Simulation summary

[rev-vdW-DF2] clean Ta(110) single-crystal surface, ordered monolayer of the phosphonic acid C11H23O3P (R-PO(OH)2 → RPO3H* + ½ H2, R = undec-10-enyl) (remark: this kind of calculation missed its lab check): most stable coverage by energy per molecule (among 3.72, 4.35 and 5.21) = 3.72 molecules/nm²
[r2SCAN-D4//ωB97X-D3(BJ)] protolytic elimination of HCl from Ti(CH3O)3Cl + CH3OH to form Ti(CH3O)4 in the gas phase (remark: the same calculation in ωB97M-V missed its lab check on transition metals' reaction enthalpies): heat of reaction ΔH at 298 K = 33.1 kJ mol⁻¹
[PBEsol on HSE06 geometries] gallium monoarsenide, Si_Ga-V_As complex, charge +1, spin 1/2, about Cs symmetry, nucleus: Ga with 3 As at 2.49 to 2.59 Å, 3.73 Å from the atom with the most spin, mean of 2 alike (remark: this charge is never the stable one): spin density integrated over the atom's Voronoi cell = 0.046 electrons
[r2SCAN+rVV10] 0.8 HF nm⁻² adsorbed on fluorinated anatase TiO2(001) bearing 4.7 terminal F nm⁻², reaction HF(g) → HF(surface, split or whole), cell area 1.28 nm² (remark: not checked against measurements; a rebuilt layer, which a real surface needn't reach): coverage-averaged reaction energy, 0 → this coverage = -1.16 eV
[DD-RSH-CAM] wurtzite CdSe (P63mc), Ca on Cd's site: single stable charge state of the dopant = 0.00 e
[rev-vdW-DF2 on r2SCAN+rVV10 geometries] a-SiO_x with x = 1.5 (simulation cell: Si44O66), reaction Si-O + HCl → Si-Cl + H-O of one molecule with one Si-O bond, lowest-lying among such bonds considered (remark: barely checked against measurements; the glass is a bond-switching model; probably about 0.2 eV too low, to judge by coupled cluster on molecules): E_TS (vs. free gas + empty glass) = 0.21 eV
[HSE06] an O vacancy near the interface of HfO2/SiO2 on Si(001), 0.8 Å into the amorphous SiO2 from interface 3, the second interface of SiO2 with HfO2, at a site bonded to 2 Hf + 1 Si, Fermi level at the VBM of Si, against O2 molecules (remark: one site in one model; not checked against measurements): formation energy for a defect charge of +1 = 5.98 eV
[LDA] perovskite BaZrO3 with 1 V_Ba + 1 V_O per 8 f.u., lowest-energy ordering among those sampled, stress-free, SG Amm2, pseudocubic lattice parameters a ≤ b ≤ c, single domain at 0 K under clamped (fixed-strain) conditions (remark: not checked against measurements): secant permittivity along c between ±1 MV/cm = 37.8, induced dipole moment per unit volume along c in a 1 MV/cm field = 3.26 μC/cm2, volumetric capacitive energy density at 1 MV cm⁻¹ along c = 1.62 J/cm³
[rev-vdW-DF2] single Au atom adsorbed on the H-passivated Ge(100)-2×1 surface with one H per dimer atom (remark: the same calculation in r2SCAN+rVV10 missed its lab check on barriers; the adatom is metastable, as it's lower once it enters or rearranges the surface; it may sink or react before it hops; it has partly or wholly broken a bond of the surface): minimum activation energy for surface diffusion by hopping = 0.609 eV, hopping diffusion barrier E_hop along the next-easiest direction after the easiest = 0.757 eV
[HSE06] interstitial H near the interface of Si2N2O on Si(001), 1.3 Å into the Si from interface 2, bonded to 2 Si at charge +1, bonded to 1 Si at charge -1 (remark: one site in one model): integrated spin density in charge state -1 = 0.00 Bohr magnetons, length of the shortest bond formed by the H atom, with Si, charge state -1 = 1.581 angstrom, intrinsic atomic orbital charge, H atom, q = -1 = -0.23 e
[LAK on r2SCAN geometries] amorphous oxide with a metal composition of In:Ga:Zn = 1:3:6, In atom (neighbours O at 2.02, 2.11, 2.19 and 2.22 Å; H at 1.86 Å; nearest metal Zn at 2.85 Å; 1.86 Å from the defect) at an O vacancy holding one H (charge 0; as H on metal; the missing O was bonded to 1 In, 1 Ga and 1 Zn; nearest metals Ga at 2.1 Å, Zn at 2.2 Å, In at 2.2 Å, Zn at 3.3 Å and Zn at 3.5 Å) (remark: a learned potential made the glass; it may ionize in a larger cell; this form is never the stable one in HSE06): s-projected atomic spin population (PAW sphere) = 0.006 electrons, p spin population ρ_p inside the atom's PAW sphere = 0.008 electrons, spin-up minus spin-down d occupation in the atom's PAW sphere = 0.002 electrons
[ωB97M-V//ωB97X-D3(BJ)] the product complex of the gas-phase ligand exchange ZrCl4 + Ga(CH3)3 → Zr(CH3)Cl3 + Ga(CH3)2Cl, singlet (remark: not checked against measurements): ΔH(298 K) relative to separated reactants = -50.6 kJ mol⁻¹
[HISS] m-zirconium(IV) oxide, As_O, O site, CN = 3 (Zr), d_avg = 2.09 Å, M = 0 μB (q = +5), 1 μB (q = +4), metastable at q = +4 (remark: it has rearranged away from the named sites; one charge is never the lowest (negative U); from an extrapolated curve; such barriers missed their lab check, and real ones can be far lower): ΔE_b for electron capture, q = +5 (classical, from potential energy curves along the configuration coordinate) = 0.77 eV
[HSE06] interstitial C near the nitrided SiO2/4H-SiC(11-20) interface, 0.9 Å into the amorphous SiO2 from interface 2, bonded to 1 N at charge +2, bonded to 1 H + 1 O + 2 Si at charge -2, Fermi level at the VBM of 4H-SiC, against graphite (remark: one site in one model; not checked against measurements): formation energy for a defect charge of +2 = 4.35 eV, formation energy for a defect charge of +1 = 4.32 eV, formation energy for a defect charge of 0 = 4.48 eV
[r2SCAN] amorphous oxide with a metal composition of In:Ga:Zn = 1:1:2, O atom (bonded to 1 In, 1 Ga and 2 Zn; 2.68 Å from the defect) at an O vacancy holding two H (charge 0; as two H on metals; the missing O was bonded to 2 In and 2 Zn; nearest metals Zn at 1.8 Å, In at 2.2 Å, In at 2.4 Å, Zn at 2.6 Å and Ga at 3.3 Å) (remark: such values missed their lab check; a learned potential made the glass): C_Q(¹⁷O) = -4.52 MHz, asymmetry η_Q of the quadrupole coupling tensor = 0.53
[r2SCAN+rVV10//rev-vdW-DF2] surface reaction Mo(C6H6)2* → Mo(cyclo[CCHCHCHCHCH])(C6H6)* + H* on Mo(321) with a preadsorbed CO coverage of 6.6 per nm², A = 1.67 nm² (remark: the same calculation in rev-vdW-DF2 missed its lab check on clean surfaces' barriers; a bond is so stretched that an adsorbate may be little more than its pieces): activation energy from the adsorbed reactant = 0.82 eV
[B2GP-PLYP-D3(BJ)//ωB97X-D3(BJ)] gas-phase dissociative ionization e⁻ + P(NEtMe)2(OH) → P(NEtMe)2⁺ + OH + 2 e⁻ (remark: not checked against measurements): thermochemical onset at 0 K = 9.33 eV
[r2SCAN on r2SCAN+rVV10 geometries] 2H-MoTe2 (P63/mmc) substitutionally doped with phosphorus to 4.1×10²⁰ cm⁻³ (1.56% of the tellurium sites), layered bulk, neutral dopants in a periodic supercell, undoped r2SCAN+rVV10 lattice parameters, without SOC (remark: not checked against measurements; its carriers are neither clearly free nor bound): energy of the K conduction-band valley above the conduction-band minimum (undoped host) = 0.139 eV, doping-induced change in the K conduction-valley energy relative to the CBM = -0.033 eV, depth of the K hole valley below the top of the valence band in the undoped host = 0.071 eV
[rev-vdW-DF2] uncovered (111) face of rhodium, band of the antisymmetric N-C stretch of CH3 bonded to N (mixed with the rock of CH3 bonded to N; the lower in wavenumber of 2 such; one mode per cell) at the reacting site before the step NMe2* + H* → HNMe2 (earlier: HNMe2 dissociates at a bond to H), simulation cell of 1.0 nm² (remark: such values missed their lab check in r2SCAN+rVV10): harmonic frequency ω = 990 1/cm
[HSE06] elemental silicon, Au_Si-C_i complex, total magnetic moment 0 μB for q = -1 and 1 μB for q = -2 (remark: the same atoms are lower as another defect; the spin is unsure; may be a broken-symmetry spin state; such barriers missed their lab check, and real ones can be far lower): ΔE_b for electron capture, q = -1 (classical, from potential energy curves along the configuration coordinate) = 0.00 eV, electron capture barrier from Marcus theory (initial charge state -1) = 0.00 eV, hole capture barrier from Marcus theory (initial charge state -2) = 2.29 eV
[r2SCAN on r2SCAN+rVV10 geometries] (-111)-oriented monoclinic HfO2 after surface hydroxylation (2.3 × 10¹⁴ terminal and 2.3 × 10¹⁴ bridging OH groups/cm²), surface Hf atom (bonded to 6 O; 2.1 Å below the adsorbate-free surface's top heavy atom) beside reacted Ta(NtBu)(NEt2)3 (turned into C16H40N4Ta (with H from the slab, on O)), at a coverage of 0.57/nm² (remark: other products may be lower; less sure, as electrons probably drifted into a level that the hole pulls down): Bader charge on core-ionised Hf, counting the hole's positive charge = 2.71 e
[r2SCAN on HSE06 geometries] indium gallium zinc oxide (P2/m), Zn_Ga-V_O complex, Ga and Zn ordered in rows, charge 0, spin 1/2, on the O site with 2 Ga and 2 Zn at a mean 1.99 Å, about Cs symmetry, nucleus: O with 1 Zn at 1.97 Å and 3 In at 2.17 to 2.18 Å, 1.97 Å from the atom with the most spin, mean of 2 alike (remark: this charge is never the stable one; in a test radical the isotropic part was over 25% off the all-electron value): isotropic ¹⁷O hyperfine constant A_iso = -47.0 MHz, axial component of the ¹⁷O hyperfine tensor, (A∥ − A_iso)/2 = -5.05 MHz
[r2SCAN on HSE06 geometries] zinc monoxide, Cr_Zn, charge +1, spin 3/2, about Cs symmetry, nucleus: Zn with 4 O at 1.96 to 2.04 Å, 3.28 Å from the atom with the most spin, mean of 3 alike (remark: the isotropic part lacks core polarization): isotropic hyperfine coupling constant of ⁶⁷Zn = 3.39 MHz, axial hyperfine parameter b(⁶⁷Zn) (where A∥ = a + 2b) = 0.19 MHz
[r2SCAN+rVV10] one Cl guest atom on free-standing monolayer h-BN containing a four-atom pore (one N site and its three neighbours) with 6 rim O substituents, permeation TS: deformation energy E_def of the sheet = 0.30 eV, net magnetic moment = 1 Bohr magnetons